{"formula": "wurtzite-type CoO(0001) surface with a bridging OH coverage of 5.7 nm⁻² (model of the native oxide of Co)", "case": "reaction C4H9S* + H2O → BuSH + OH* at a full inhibitor layer of butanethiol (bound by BuSH + OH* → C4H9S* + H2O; 5.7 per nm²), cell footprint 1.40 nm²", "xc": "HSE06-D3(BJ)//r2SCAN+rVV10", "remark": "r2SCAN+rVV10 missed its lab check on layers' densities and losses", "apparent barrier (transition state vs. separated reactants) [eV]": 0.26, "reaction energy from the separated reactants to the adsorbed products [eV]": 0.10, "ΔE_rxn (separated reactants → separated products) [eV]": 1.58, "energy of the separated products relative to the separated reactants, with surface annealing [eV]": 0.90, "desorption energy of the gaseous by-product [eV]": 1.48}
{"formula": "bare Co(0001)", "case": "reaction [C4H9O3P]H* + Ru(EtCp)2 → [C4H9O3P]Ru(EtCp)* + EtCpH (Ru(EtCp)2 = bis(ethylcyclopentadienyl)ruthenium) at a full inhibitor layer of butylphosphonic acid (bound by BuPO3H2 → PC4H10O3* + ½ H2; 5.4 per nm²), less one molecule per cell,, 1.47 nm² cell", "xc": "optB88-vdW//r2SCAN+rVV10", "remark": "not checked against measurements; from a constrained structure, not a true saddle", "apparent barrier (transition state vs. separated reactants) [eV]": 3.34, "activation energy from the adsorbed state [eV]": 4.32}